When a substrate-free HfO2 film 6 cation layers thick, cut parallel to the (100) plane of the monoclinic P21/c crystal (clean film held at -3% biaxial lattice strain) is calculated with one-shot HSE06 on r2SCAN+rVV10 orbitals and geometries (remark: not checked against measurements; the k-mesh can miss a band edge), the ionisation energy (mean of both faces) is 8.36 eV, the electron affinity (mean of both faces) is 2.72 eV and the calculated band gap (counting any surface states) is 5.64 eV.

We ran r2SCAN+rVV10 on a substrate-free Hf0.5Zr0.5O2 film 8 cation layers thick, cut parallel to the (-101) plane of the monoclinic P21/c crystal (Hf and Zr occupying alternate planes, -1.5% equibiaxial strain, adsorbate-free) (remark: the same calculation in HSE06 missed its lab check; the k-mesh can miss a band edge) and found that its ionisation energy (from the bulk band edge, mean of both faces) is 6.81 eV.